Relaxed structures from a DFT study of an O vacancy near the interface of Al2O3 on As-terminated In0.5Ga0.5As(001)

They can include metastable forms and reference structures, such as a clean host or a free molecule. Learned potentials proposed many of the starting structures, and made any amorphous part.

A periodic cell (Al58As56Ga24H4In24O80, charge -2), relaxed in r2SCAN:
246
Lattice="11.849 0 0 0 11.7451 0 -0.5169 -0.4714 31.2563" pbc="T T T"
As 3.943 4.663 0.065
As 0.981 0.542 0.314
As 8.203 7.628 0.297
As 8.775 1.655 0.381
As 10.652 4.696 0.409
H 5.243 5.356 0.408
As 0.644 6.385 0.49
As 3.577 9.319 0.629
As 9.758 9.518 0.679
In 6.343 2.544 1.178
In 11.702 2.55 1.556
In 5.894 8.636 1.552
Ga 2.834 11.451 1.654
Ga 2.641 5.638 1.833
Ga 9.071 5.784 1.915
In -0.009 8.497 1.905
Ga 8.862 11.544 1.872
As 4.393 1.317 2.87
As 7.464 4.184 3.026
As 4.258 7.085 3.146
As 1.465 3.984 3.225
As 7.381 10.059 3.239
As 1.542 10.042 3.32
As 10.266 1.224 3.372
As 10.24 7.178 3.521
Ga 3.02 2.655 4.539
Ga 8.789 2.741 4.622
In 5.822 5.561 4.577
In 5.747 11.602 4.58
Ga 2.933 8.539 4.675
In -0.018 5.516 4.752
Ga 8.743 8.63 4.778
In -0.047 11.474 4.819
As 1.629 1.249 6.135
As 7.394 1.264 6.1
As 4.26 4.129 6.13
As 7.357 7.089 6.13
As 4.243 10.084 6.135
As 10.115 4.164 6.191
As 1.54 7.092 6.159
As 10.126 10.058 6.244
In -0.057 2.688 7.56
In 5.836 2.696 7.628
Ga 2.886 5.62 7.577
Ga 8.758 5.684 7.604
In -0.092 8.546 7.63
In 5.817 8.604 7.604
Ga 2.899 11.523 7.631
Ga 8.755 11.574 7.601
As 4.234 1.251 9.136
As 10.147 1.272 9.057
As 1.49 4.198 9.065
As 7.393 4.227 9.095
As 4.204 7.117 9.059
As 10.107 7.134 9.116
As 1.494 10.066 9.089
As 7.402 10.101 9.085
Ga 2.845 2.75 10.535
Ga 8.795 2.765 10.5
In -0.152 5.626 10.538
Ga 2.839 8.564 10.528
In -0.121 11.548 10.531
In 5.768 5.679 10.565
Ga 8.759 8.656 10.559
In 5.838 11.544 10.605
As 1.428 1.341 11.994
As 7.431 1.367 12.017
As 1.417 7.123 11.996
As 7.352 7.186 12.011
As 4.229 10.011 11.996
As 10.13 10.132 12.046
As 4.173 4.205 12.063
As 10.123 4.161 12.054
Ga 2.835 -0.19 13.3
Ga 8.703 5.676 13.399
Ga 8.816 -0.044 13.479
In 5.846 2.805 13.543
Ga 2.716 5.637 13.478
In -0.139 8.615 13.489
In -0.131 2.746 13.607
In 5.797 8.608 13.595
As 4.167 1.235 14.785
As 1.448 10.231 14.81
As 4.033 7.094 14.929
As 10.002 7.124 14.865
As 7.451 10.264 14.886
As 1.409 4.231 15.14
As 7.344 4.405 15.055
As 10.144 1.328 15.17
Ga 2.876 8.848 16.251
Ga 8.812 8.769 16.305
In 5.654 -0.21 16.358
Ga 2.803 2.517 16.402
Ga 8.707 2.929 16.482
In 11.545 5.776 16.486
In -0.07 -0.248 16.614
In 5.546 5.719 16.577
As 0.776 7.968 17.505
As 6.599 7.99 17.494
H 8.398 0.357 17.787
As 2.116 0.6 17.791
As 7.293 1.396 17.789
As 4.545 3.542 17.77
As 4.669 9.604 17.839
As 10.659 9.453 17.928
As 9.957 4.568 18.257
H 1.098 7.675 18.957
Al 2.978 4.018 19.43
O 9.601 -0.155 19.72
O 1.378 4.732 19.753
O 6.853 5.968 19.799
Al -0.207 3.845 19.885
Al 6.899 7.925 19.894
O -0.052 2.058 19.957
Al 8.602 5.788 19.977
Al 1.52 1.146 20.052
Al 7.411 1.824 20.222
O 6.929 9.707 20.157
O 4.535 0.429 20.332
O 8.748 7.567 20.391
Al 10.354 1.152 20.499
O 3.79 5.225 20.549
Al 8.332 10.747 20.495
O 9.071 2.423 20.56
O 2.7 2.555 20.614
O 6.056 2.866 20.748
Al 5.639 10.906 20.669
Al 4.456 2.041 20.785
Al 5.448 5.829 20.852
O 7.138 0.238 20.989
O 5.426 7.603 21.036
Al 2.112 5.895 21.053
O 1.104 -0.019 21.258
O 2.644 7.573 21.396
O 11.099 3.963 21.61
O 8.701 5.062 21.612
O 0.377 6.478 21.579
Al 9.869 8.329 21.62
O -0.283 9.002 21.752
O 9.129 9.949 21.854
Al 4.152 8.383 22.03
O 4.745 10.111 22.037
Al 9.264 3.428 22.05
O 10.436 0.828 22.272
Al 1.089 7.971 22.306
Al 0.651 10.494 22.343
O 6.199 5.232 22.366
O 4.327 2.757 22.494
Al 6.099 3.445 22.51
O 1.919 4.813 22.512
Al 0.122 5.108 22.644
O 7.73 2.683 22.716
Al 2.632 3.244 22.751
Al 7.893 6.029 22.929
O 9.425 7.229 22.957
O 1.969 9.498 22.968
Al 9.693 10.95 23.203
Al 11.328 1.922 23.338
O 1.179 2.405 23.275
Al 4.773 11.084 23.592
O 5.826 0.889 23.734
O 10.056 3.108 23.697
O 4.126 7.741 23.719
O 11.385 10.79 23.77
O 8.454 0.16 24.031
O 7.153 7.401 23.957
O 1.167 7.471 24.017
Al 7.404 1.59 24.069
O 3.489 0.586 24.163
O 5.969 3.306 24.343
O 11.398 5.273 24.349
O 8.228 4.989 24.403
O 6.137 10.193 24.383
Al 4.587 2.04 24.511
Al 8.842 7.863 24.525
Al 2.605 8.622 24.532
O 9.082 9.591 24.49
O 3.092 3.271 24.631
Al 5.512 7.118 24.732
O 3.763 10.012 24.823
Al 9.857 4.417 24.921
O -0.103 1.398 24.993
Al 7.725 10.559 24.987
Al 1.48 2.22 25.155
Al 6.51 4.802 25.17
Al 0.636 6.401 25.274
Al -0.211 -0.299 25.389
Al 3.002 -0.309 25.695
O 7.759 1.707 25.885
O 2.283 5.967 25.864
O 9.527 7.09 25.894
O 1.303 10.754 25.9
Al 2.721 4.348 25.996
Al 5.331 9.867 25.966
O 5.339 8.111 26.248
O 2.397 1.256 26.333
O 4.858 2.025 26.336
O 1.091 3.581 26.264
O 2.2 8.474 26.289
O 9.805 3.505 26.439
O 10.248 0.098 26.466
Al 9.423 1.715 26.603
O 7.125 10.233 26.601
O 6.708 4.127 26.785
Al 6.455 2.373 26.938
O 0.167 6.886 26.883
O 4.412 11.116 26.868
O 11.074 9.338 27.229
Al 10.397 7.676 27.296
Al 1.076 9.586 27.33
Al 2.037 7.029 27.468
Al 3.401 1.993 27.611
O 3.264 3.82 27.588
Al 5.143 7.633 27.969
Al 10.581 10.894 27.986
Al 1.071 3.616 28.085
O 3.746 6.568 28.145
Al 9.615 3.723 28.332
O 8.506 8.443 28.301
Al 7.699 9.998 28.262
O 9.278 1.962 28.35
Al 6.67 4.916 28.357
O 6.543 6.659 28.443
O 0.424 11.157 28.36
O 6.786 2.081 28.643
O 1.543 5.388 28.613
O 1.71 8.48 28.646
Al 4.72 11.207 28.648
O 1.734 2.061 28.679
O 11.297 4.087 28.67
O 4.661 9.159 28.731
O 9.012 11.118 28.701
O 8.389 4.94 28.759
O 10.289 6.74 28.838
O 4.376 1.314 28.912
Al 3.544 5.007 29.024
O 6.517 11.146 29.012
O 5.286 4.205 29.141
Al 8.405 6.858 29.134
O 2.933 11.009 29.164
Al 7.939 0.79 29.298
Al 1.502 0.4 29.424
Al -0.155 5.737 29.354
Al 3.034 9.256 29.575
Al 5.395 2.493 29.823
H 9.599 9.362 30.507

A periodic cell (Al58As56Ga24H4In24O80, charge -1, net moment 1 μB), relaxed in r2SCAN:
246
Lattice="11.849 0 0 0 11.7451 0 -0.5169 -0.4714 31.2563" pbc="T T T"
As 0.936 0.705 0.24
As 7.987 2.043 0.225
As 4.111 4.714 0.21
As 8.124 7.687 0.257
As 10.637 4.803 0.399
H 5.235 5.72 0.402
As 0.66 6.484 0.507
As 3.497 9.345 0.626
As 9.61 9.665 0.635
In 11.803 2.735 1.568
In 5.743 2.914 1.611
In 5.818 8.694 1.552
Ga 2.674 11.453 1.613
Ga 8.569 -0.009 1.713
Ga 2.619 5.725 1.907
Ga 9 5.902 1.862
In 11.696 8.6 1.882
As 4.131 1.301 3.003
As 10.098 1.371 3.128
As 7.383 4.376 3.103
As 4.196 7.187 3.191
As 7.282 10.163 3.197
As 1.425 4.104 3.297
As 1.411 10.113 3.307
As 10.14 7.263 3.51
Ga 8.7 2.818 4.582
In 5.676 11.648 4.626
Ga 2.864 2.712 4.67
In 5.729 5.697 4.683
Ga 2.824 8.631 4.687
In 11.609 11.607 4.673
In 11.724 5.628 4.779
Ga 8.659 8.735 4.764
As 1.441 1.283 6.133
As 7.33 1.346 6.085
As 4.144 10.15 6.15
As 4.179 4.193 6.168
As 10.028 4.219 6.172
As 1.463 7.17 6.172
As 7.295 7.211 6.164
As 10.05 10.167 6.204
Ga 8.68 -0.099 7.604
In 5.774 2.76 7.649
In 11.688 2.765 7.595
Ga 2.803 5.69 7.606
Ga 8.684 5.745 7.609
In 11.675 8.645 7.619
In 5.73 8.69 7.643
Ga 2.779 11.581 7.632
As 4.152 1.299 9.114
As 10.069 1.323 9.073
As 1.416 4.256 9.075
As 7.335 4.284 9.105
As 4.138 7.17 9.075
As 10.048 7.199 9.096
As 1.418 10.118 9.104
As 7.341 10.172 9.093
Ga 2.786 2.799 10.538
Ga 8.727 2.812 10.522
In 11.63 5.694 10.545
Ga 2.773 8.61 10.544
In 5.763 -0.141 10.61
In 11.659 -0.144 10.552
In 5.706 5.729 10.584
Ga 8.7 8.704 10.563
As 1.386 1.377 11.996
As 7.373 1.402 12.026
As 1.366 7.161 12.008
As 7.308 7.223 12.015
As 4.181 10.044 11.996
As 4.125 4.237 12.068
As 10.077 4.202 12.053
As 10.08 10.161 12.054
Ga 2.792 -0.162 13.306
Ga 8.659 5.706 13.408
Ga 8.767 -0.018 13.485
Ga 2.673 5.668 13.486
In -0.185 8.648 13.51
In -0.169 2.783 13.608
In 5.799 2.839 13.561
In 5.753 8.64 13.602
As 4.138 1.244 14.789
As 1.423 10.249 14.821
As 4.003 7.116 14.936
As 9.969 7.138 14.877
As 7.416 10.278 14.893
As 1.385 4.248 15.143
As 7.319 4.419 15.063
As 10.121 1.34 15.159
Ga 8.781 8.782 16.314
Ga 2.852 8.864 16.273
In 5.627 -0.198 16.374
Ga 2.782 2.525 16.407
Ga 8.697 2.934 16.48
In 11.524 5.785 16.489
In -0.094 -0.234 16.622
In 5.518 5.726 16.578
As 0.754 7.976 17.506
As 6.583 7.983 17.505
H 8.41 0.337 17.759
As 2.114 0.59 17.785
As 7.305 1.377 17.783
As 4.555 3.524 17.751
As 10.638 9.463 17.933
As 4.666 9.606 17.863
As 9.981 4.521 18.252
H 1.076 7.683 18.958
Al 3 3.966 19.433
O 9.613 -0.206 19.739
O 1.4 4.683 19.748
O 6.879 5.918 19.798
Al -0.175 3.776 19.871
Al 6.925 7.871 19.899
O -0.013 1.988 19.971
Al 8.63 5.734 19.97
Al 1.561 1.079 20.074
Al 7.444 1.771 20.215
O 6.955 9.646 20.177
O 4.541 0.372 20.324
O 8.776 7.509 20.398
Al 10.388 1.091 20.51
O 9.111 2.366 20.541
O 3.816 5.179 20.547
Al 8.35 10.693 20.518
O 2.734 2.507 20.625
Al 5.646 10.844 20.644
O 6.078 2.819 20.727
Al 4.484 1.982 20.779
Al 5.473 5.773 20.85
O 7.145 0.187 20.977
Al 2.133 5.854 21.043
O 5.454 7.543 21.05
O 1.168 -0.1 21.28
O 2.659 7.525 21.421
O 11.125 3.902 21.593
O 8.724 4.998 21.602
O 0.394 6.423 21.584
Al 9.894 8.263 21.635
O -0.261 8.926 21.832
O 9.165 9.887 21.865
Al 9.309 3.368 22.029
Al 4.173 8.322 22.028
O 4.757 10.049 22.025
O 10.49 0.777 22.284
O 6.224 5.176 22.378
Al 1.108 7.871 22.392
Al 0.7 10.422 22.375
O 4.375 2.682 22.497
Al 6.146 3.381 22.484
O 1.958 4.766 22.495
Al 0.158 5.036 22.625
O 7.766 2.606 22.668
Al 2.678 3.206 22.762
Al 7.927 5.965 22.919
O 9.418 7.161 22.965
O 1.968 9.399 23.047
Al 9.763 10.869 23.212
O 1.216 2.404 23.318
Al 11.374 1.88 23.363
Al 4.813 11.004 23.582
O 5.889 0.805 23.728
O 10.067 3.045 23.686
O 4.164 7.69 23.727
O 11.449 10.775 23.803
O 8.491 0.046 24
Al 7.485 1.491 24.003
O 7.174 7.287 24.039
O 3.544 0.517 24.122
O 1.275 7.277 24.079
O 6.03 3.239 24.321
O 11.435 5.183 24.317
Al 4.624 1.967 24.44
O 8.255 4.928 24.393
O 6.167 10.083 24.371
O 9.131 9.491 24.512
O 3.182 3.283 24.622
Al 8.891 7.766 24.563
Al 2.637 8.536 24.567
Al 5.513 7.113 24.752
O 3.794 9.959 24.84
Al 9.899 4.362 24.905
Al 7.758 10.462 24.965
O -0.083 1.431 25.052
Al 6.545 4.744 25.124
Al 1.503 2.385 25.224
Al 0.845 6.056 25.31
Al -0.128 -0.278 25.405
Al 3.032 -0.311 25.667
O 7.887 1.69 25.791
Al 3.573 4.546 25.866
O 2.519 5.894 25.933
O 9.589 6.981 25.922
O 1.36 10.735 25.93
Al 5.348 9.832 25.971
O 0.996 3.707 26.24
O 2.444 1.286 26.283
O 4.915 1.984 26.271
O 5.37 8.064 26.281
O 2.263 8.431 26.322
O 9.848 3.481 26.438
O 10.299 0.017 26.469
Al 9.536 1.677 26.568
O 7.147 10.224 26.592
Al 6.541 2.355 26.75
O 6.759 4.118 26.748
O 0.32 6.703 26.875
O 4.439 11.103 26.862
Al 10.606 7.526 27.223
O 11.153 9.229 27.249
Al 1.146 9.542 27.334
O 3.426 3.814 27.517
Al 2.153 6.97 27.48
Al 3.478 1.995 27.564
Al 1.135 3.655 27.986
Al 5.22 7.602 28.018
Al 10.618 10.799 27.978
O 3.847 6.511 28.24
O 9.382 1.923 28.341
Al 9.701 3.7 28.294
Al 7.702 9.999 28.266
O 6.892 2.024 28.415
Al 6.748 4.843 28.352
O 6.598 6.578 28.431
O 8.422 8.448 28.383
O 0.456 11.108 28.367
O 1.826 2.091 28.623
Al 4.758 11.198 28.632
O 11.367 4.083 28.682
O 8.464 4.897 28.746
O 1.673 5.316 28.703
O 1.773 8.43 28.657
O 9.054 11.102 28.721
O 10.354 6.73 28.812
O 4.708 9.141 28.752
O 4.457 1.312 28.91
Al 3.621 4.894 29.008
O 6.55 11.157 28.997
Al 8.448 6.838 29.094
Al 8.005 0.803 29.186
O 5.41 4.093 29.214
O 2.97 11.015 29.155
Al 1.537 0.426 29.356
Al -0.085 5.711 29.364
Al 3.069 9.255 29.571
Al 5.668 2.348 29.708
H 9.541 9.386 30.467

A periodic cell (Al58As56Ga24H4In24O80), relaxed in r2SCAN:
246
Lattice="11.849 0 0 0 11.7451 0 -0.5169 -0.4714 31.2563" pbc="T T T"
As 0.932 0.746 0.226
As 7.968 2.105 0.237
As 4.158 4.718 0.196
As 8.14 7.757 0.228
As 10.663 4.835 0.372
H 5.262 5.745 0.397
As 0.677 6.51 0.468
As 3.516 9.372 0.603
As 9.62 9.717 0.625
In 5.825 8.727 1.549
In 11.815 2.77 1.563
Ga 2.671 11.475 1.585
Ga 8.544 0.022 1.738
In 5.736 2.954 1.685
Ga 9.022 5.948 1.831
Ga 2.634 5.726 1.886
In 11.706 8.614 1.872
As 4.119 1.312 3.007
As 10.1 1.398 3.111
As 7.406 4.43 3.106
As 4.199 7.201 3.17
As 7.275 10.187 3.204
As 1.432 4.13 3.292
As 1.416 10.136 3.288
As 10.147 7.289 3.499
Ga 8.702 2.841 4.577
In 5.67 11.672 4.637
Ga 2.861 2.732 4.671
In 5.727 5.727 4.686
Ga 2.823 8.645 4.67
In 11.607 11.621 4.66
In 11.73 5.654 4.773
Ga 8.668 8.757 4.762
As 1.435 1.299 6.125
As 7.335 1.369 6.08
As 4.141 10.157 6.142
As 4.183 4.209 6.162
As 10.036 4.236 6.16
As 1.468 7.191 6.166
As 7.298 7.235 6.161
As 10.056 10.185 6.2
Ga 8.682 -0.084 7.601
In 11.686 2.778 7.6
Ga 2.805 5.703 7.602
Ga 8.682 5.756 7.603
In 5.728 8.705 7.649
In 11.678 8.66 7.619
Ga 2.772 11.589 7.624
In 5.774 2.774 7.65
As 4.152 1.304 9.104
As 10.07 1.333 9.072
As 1.418 4.269 9.072
As 7.337 4.295 9.101
As 4.14 7.177 9.072
As 10.051 7.205 9.088
As 1.419 10.129 9.104
As 7.344 10.186 9.091
Ga 2.784 2.802 10.535
Ga 8.728 2.82 10.523
In 11.63 5.701 10.55
Ga 2.774 8.616 10.545
In 5.76 -0.134 10.612
In 11.659 -0.136 10.555
In 5.707 5.735 10.585
Ga 8.699 8.707 10.56
As 1.39 1.38 11.998
As 7.372 1.407 12.026
As 1.369 7.167 12.01
As 7.311 7.225 12.015
As 4.183 10.046 11.998
As 4.127 4.238 12.065
As 10.079 4.205 12.055
As 10.082 10.16 12.051
Ga 2.793 -0.163 13.31
Ga 8.66 5.707 13.413
Ga 8.763 -0.023 13.486
Ga 2.674 5.668 13.491
In -0.185 8.649 13.518
In -0.167 2.784 13.61
In 5.795 2.836 13.566
In 5.754 8.637 13.606
As 4.138 1.238 14.798
As 1.43 10.246 14.831
As 4.008 7.11 14.945
As 9.972 7.133 14.884
As 7.417 10.269 14.898
As 1.387 4.243 15.149
As 7.32 4.413 15.067
As 10.126 1.333 15.156
Ga 8.788 8.777 16.323
Ga 2.849 8.852 16.288
In 5.632 -0.203 16.379
Ga 2.778 2.514 16.417
Ga 8.695 2.918 16.48
In 11.522 5.774 16.498
In -0.09 -0.239 16.63
In 5.519 5.712 16.589
As 0.755 7.965 17.515
As 6.589 7.968 17.516
H 8.423 0.315 17.756
As 2.119 0.578 17.803
As 7.317 1.355 17.787
As 4.55 3.504 17.768
As 10.642 9.455 17.944
As 4.676 9.599 17.879
As 9.979 4.497 18.255
H 1.081 7.677 18.968
Al 2.988 3.95 19.441
O 1.382 4.652 19.748
O 9.599 -0.256 19.773
O 6.864 5.896 19.834
Al -0.185 3.728 19.878
Al 6.913 7.836 19.908
O -0.007 1.941 19.983
Al 8.62 5.697 19.979
Al 1.57 1.04 20.105
Al 7.453 1.743 20.221
O 6.937 9.604 20.212
O 4.508 0.353 20.306
O 8.768 7.473 20.411
Al 10.391 1.046 20.516
O 9.128 2.331 20.513
Al 8.325 10.658 20.548
O 3.797 5.165 20.559
Al 5.613 10.818 20.604
Al 4.492 1.968 20.743
O 2.734 2.501 20.671
O 6.081 2.812 20.69
Al 5.453 5.746 20.88
O 7.107 0.157 20.964
Al 2.096 5.834 21.037
O 5.424 7.52 21.063
O 1.169 -0.143 21.31
O 2.597 7.516 21.404
O 11.125 3.84 21.609
O 8.711 4.936 21.604
O 0.358 6.386 21.596
Al 9.883 8.231 21.645
O -0.281 8.892 21.884
O 9.147 9.854 21.899
Al 9.302 3.303 22.022
Al 4.098 8.324 21.954
O 4.715 10.041 22.013
O 10.486 0.765 22.301
O 6.215 5.126 22.407
Al 1.069 7.812 22.448
Al 0.682 10.389 22.411
O 4.425 2.601 22.502
Al 6.17 3.329 22.455
O 1.96 4.746 22.484
O 7.753 2.481 22.604
Al 0.154 4.992 22.635
Al 2.711 3.185 22.725
Al 7.927 5.898 22.924
O 9.408 7.113 22.965
O 1.936 9.357 23.103
Al 9.752 10.87 23.223
O 1.221 2.427 23.303
Al 11.375 1.899 23.358
Al 4.734 10.941 23.592
O 10.02 3.011 23.692
O 4.162 7.77 23.672
O 11.43 10.774 23.835
O 5.889 0.595 23.926
O 8.427 -0.007 23.977
Al 7.445 1.476 24.042
O 3.493 0.51 24.089
O 1.298 7.169 24.113
O 7.204 7.196 24.081
O 6.13 3.073 24.301
O 11.409 5.141 24.309
O 8.201 4.88 24.396
O 6.129 9.725 24.356
Al 4.616 1.923 24.452
Al 5.682 7.897 24.543
O 3.222 3.307 24.591
Al 8.939 7.715 24.571
Al 2.615 8.476 24.58
O 9.085 9.447 24.554
Al 9.865 4.345 24.899
O 3.799 9.989 24.905
Al 7.689 10.417 24.924
O -0.063 1.485 25.057
Al 6.447 4.686 25.109
Al 1.527 2.48 25.183
Al -0.121 -0.223 25.409
Al 0.915 5.84 25.368
Al 2.984 -0.25 25.668
O 7.921 1.657 25.813
Al 3.796 4.651 25.779
O 2.628 5.923 25.941
O 9.627 6.925 25.924
O 1.352 10.782 25.952
Al 5.268 9.926 26.136
O 2.439 1.373 26.248
O 1 3.869 26.155
O 4.936 2.004 26.278
O 5.392 8.139 26.286
O 2.259 8.464 26.323
O 9.868 3.484 26.441
O 10.317 0.042 26.477
Al 9.552 1.691 26.593
O 7.047 10.379 26.563
Al 6.575 2.351 26.746
O 6.851 4.101 26.727
O 0.378 6.652 26.888
O 4.354 11.222 26.913
Al 10.684 7.507 27.173
O 11.164 9.228 27.229
Al 1.146 9.565 27.337
Al 3.494 2.057 27.533
O 3.45 3.864 27.465
Al 2.208 6.991 27.454
Al 1.185 3.731 27.933
Al 5.26 7.626 28.004
Al 10.61 10.795 27.968
Al 7.65 10.083 28.244
Al 9.736 3.741 28.287
Al 6.798 4.857 28.312
O 3.888 6.556 28.257
O 8.338 8.523 28.341
O 6.907 2.049 28.42
O 9.408 1.964 28.369
O 6.633 6.592 28.39
O 0.446 11.113 28.379
O 1.815 2.138 28.571
O -0.443 4.151 28.628
O 1.793 8.454 28.649
O 8.503 4.941 28.739
O 1.731 5.345 28.705
O 4.719 9.193 28.684
O 9.035 11.145 28.693
Al 4.73 11.307 28.681
O 10.365 6.803 28.787
O 4.44 1.397 28.928
Al 3.659 4.917 28.969
Al 8.455 6.905 29.04
O 6.518 11.219 29.017
Al 8.035 0.864 29.202
O 5.447 4.136 29.188
O 2.967 11.063 29.193
Al 1.522 0.474 29.337
Al -0.047 5.778 29.306
Al 3.09 9.287 29.548
Al 5.686 2.402 29.699
H 9.529 9.454 30.452

A periodic cell (Al58As56Ga24H4In24O80), relaxed in r2SCAN:
246
Lattice="11.849 0 0 0 11.7451 0 -0.5169 -0.4714 31.2563" pbc="T T T"
As 0.942 0.74 0.22
As 7.942 2.076 0.217
As 4.137 4.706 0.218
As 8.128 7.737 0.258
As 10.659 4.84 0.396
H 5.243 5.732 0.407
As 0.681 6.508 0.498
As 3.486 9.366 0.63
As 9.607 9.701 0.639
In 11.812 2.759 1.56
In 5.803 8.719 1.56
Ga 2.663 11.477 1.604
Ga 8.528 0.009 1.739
In 5.731 2.943 1.685
Ga 2.628 5.715 1.913
Ga 9.013 5.941 1.86
In 11.697 8.616 1.89
As 4.115 1.308 3.018
As 10.088 1.39 3.105
As 7.396 4.418 3.114
As 4.189 7.195 3.187
As 7.262 10.177 3.21
As 1.419 4.115 3.304
As 1.405 10.139 3.303
As 10.144 7.285 3.518
Ga 8.696 2.832 4.58
In 5.663 11.665 4.646
Ga 2.853 2.724 4.682
In 5.721 5.719 4.696
Ga 2.813 8.644 4.681
In 11.592 11.623 4.669
In 11.725 5.644 4.786
Ga 8.659 8.753 4.771
As 1.425 1.295 6.132
As 7.329 1.364 6.084
As 4.133 10.154 6.15
As 4.174 4.204 6.169
As 10.026 4.229 6.166
As 1.46 7.187 6.173
As 7.291 7.23 6.167
As 10.045 10.183 6.207
Ga 8.673 -0.086 7.607
In 11.679 2.776 7.606
Ga 2.799 5.701 7.608
Ga 8.675 5.752 7.607
In 11.67 8.658 7.623
Ga 2.764 11.586 7.631
In 5.769 2.771 7.654
In 5.721 8.702 7.655
As 4.145 1.302 9.106
As 10.062 1.332 9.075
As 1.411 4.269 9.075
As 7.33 4.293 9.104
As 4.133 7.176 9.076
As 10.043 7.203 9.09
As 1.411 10.127 9.107
As 7.336 10.185 9.094
Ga 2.778 2.802 10.535
Ga 8.722 2.82 10.525
Ga 2.768 8.616 10.548
In 5.753 -0.135 10.615
In 11.652 -0.136 10.556
In 5.702 5.735 10.587
In 11.624 5.702 10.551
Ga 8.692 8.708 10.561
As 1.383 1.382 11.996
As 7.366 1.408 12.025
As 1.362 7.168 12.01
As 7.304 7.227 12.014
As 4.176 10.046 11.999
As 10.075 10.161 12.05
As 4.121 4.237 12.063
As 10.073 4.207 12.055
Ga 2.786 -0.16 13.308
Ga 8.655 5.711 13.411
Ga 8.758 -0.02 13.484
Ga 2.669 5.669 13.488
In -0.191 8.652 13.516
In -0.17 2.787 13.609
In 5.791 2.84 13.564
In 5.748 8.638 13.606
As 4.132 1.244 14.792
As 1.422 10.25 14.825
As 4.002 7.11 14.941
As 9.966 7.138 14.881
As 7.412 10.273 14.894
As 1.384 4.247 15.146
As 7.315 4.419 15.063
As 10.122 1.337 15.152
Ga 8.78 8.781 16.319
Ga 2.846 8.857 16.278
In 5.62 -0.205 16.371
Ga 2.776 2.519 16.413
Ga 8.693 2.926 16.472
In 11.521 5.782 16.492
In -0.097 -0.236 16.626
In 5.516 5.718 16.587
As 0.751 7.972 17.511
As 6.58 7.976 17.51
H 8.414 0.322 17.744
As 2.113 0.585 17.794
As 7.31 1.362 17.771
As 4.552 3.507 17.764
As 10.636 9.46 17.938
As 4.664 9.601 17.867
As 9.977 4.506 18.247
H 1.078 7.682 18.963
Al 2.991 3.96 19.436
O 9.602 -0.23 19.749
O 1.391 4.671 19.748
O 6.871 5.904 19.809
Al -0.18 3.753 19.866
Al 6.916 7.855 19.903
O -0.013 1.965 19.977
Al 8.624 5.717 19.969
Al 1.561 1.057 20.088
Al 7.45 1.753 20.197
O 6.942 9.627 20.186
O 4.522 0.366 20.314
O 8.769 7.491 20.402
Al 10.388 1.065 20.513
O 9.115 2.344 20.535
Al 8.333 10.678 20.527
O 3.807 5.171 20.552
Al 5.624 10.829 20.625
O 2.726 2.507 20.662
O 6.093 2.813 20.713
Al 4.494 1.981 20.752
Al 5.465 5.759 20.858
O 7.125 0.176 20.965
Al 2.119 5.85 21.04
O 5.448 7.526 21.067
O 1.157 -0.122 21.293
O 2.637 7.518 21.428
O 11.127 3.877 21.592
O 8.724 4.974 21.601
O 0.376 6.407 21.591
Al 9.864 8.248 21.652
O -0.292 8.903 21.867
O 9.142 9.874 21.881
Al 9.314 3.343 22.023
Al 4.155 8.312 22.025
O 4.736 10.038 22.016
O 10.491 0.758 22.29
O 6.223 5.159 22.392
Al 1.085 7.844 22.419
Al 0.679 10.403 22.387
O 4.397 2.662 22.487
Al 6.157 3.357 22.472
O 1.959 4.755 22.488
Al 0.16 5.011 22.624
O 7.771 2.583 22.666
Al 2.688 3.186 22.7
Al 7.918 5.93 22.915
O 9.339 7.155 22.98
O 1.937 9.378 23.067
Al 9.758 10.848 23.224
O 1.231 2.402 23.312
Al 11.386 1.867 23.357
Al 4.807 10.988 23.573
O 5.897 0.781 23.735
O 10.07 3.02 23.682
O 4.135 7.682 23.728
O 11.439 10.77 23.824
O 8.487 0.018 24.014
Al 7.494 1.468 24
O 3.543 0.513 24.104
O 1.272 7.234 24.102
O 7.122 7.162 24.152
O 6.04 3.228 24.316
O 11.434 5.162 24.312
Al 4.629 1.956 24.417
O 8.265 4.893 24.389
O 6.151 10.043 24.362
O 9.099 9.448 24.528
O 3.214 3.308 24.6
Al 8.855 7.725 24.604
Al 2.612 8.527 24.572
Al 5.432 7.098 24.786
O 3.78 9.956 24.836
Al 9.912 4.336 24.896
Al 7.737 10.435 24.962
O -0.066 1.452 25.057
Al 6.579 4.723 25.101
Al 1.524 2.42 25.198
Al 0.878 5.97 25.332
Al -0.118 -0.257 25.41
Al 3.029 -0.3 25.655
O 7.902 1.696 25.783
Al 3.641 4.582 25.815
O 2.582 5.922 25.934
O 9.599 6.949 25.942
O 1.364 10.754 25.941
Al 5.325 9.825 25.968
O 4.932 1.97 26.247
O 1.023 3.78 26.199
O 2.453 1.316 26.256
O 5.339 8.056 26.301
O 2.254 8.445 26.327
O 9.861 3.474 26.438
O 10.308 0.022 26.471
Al 9.543 1.674 26.572
O 7.12 10.222 26.591
Al 6.55 2.358 26.728
O 6.745 4.132 26.739
O 0.353 6.665 26.891
O 4.427 11.107 26.856
Al 10.644 7.509 27.213
O 11.164 9.221 27.252
Al 1.152 9.557 27.34
Al 3.503 2.021 27.524
O 3.514 3.843 27.461
Al 2.179 6.99 27.474
Al 1.126 3.672 27.96
Al 5.227 7.615 28.047
Al 10.618 10.793 27.974
O 9.389 1.93 28.347
Al 9.705 3.706 28.287
O 3.855 6.525 28.268
Al 7.69 10.013 28.261
O 6.904 2.036 28.394
Al 6.757 4.846 28.353
O 6.604 6.581 28.439
O 8.404 8.464 28.392
O 0.454 11.118 28.368
O 1.841 2.124 28.584
Al 4.756 11.214 28.622
O 11.37 4.098 28.662
O 8.471 4.904 28.742
O 1.705 5.282 28.71
O 1.783 8.439 28.662
O 9.05 11.11 28.711
O 10.365 6.742 28.811
O 4.715 9.16 28.765
O 4.456 1.332 28.889
Al 3.63 4.887 28.993
O 6.548 11.182 28.992
Al 8.459 6.854 29.087
Al 8.006 0.814 29.176
O 5.428 4.095 29.227
O 2.971 11.033 29.151
Al 1.544 0.453 29.333
Al -0.071 5.719 29.354
Al 3.071 9.276 29.577
Al 5.68 2.346 29.683
H 9.521 9.428 30.467
